Calculated properties

Crystal, Space group, Case, Method, Remark, Result
Hf5NbC6, C2/m, -, RPBE, -, ΔE_O (RPBE) 0.116 eV
CrTi7(CO3)16, P-1, (10-1) face, DFT (r2SCAN), may be polar, γ_surf 0.61 J m-2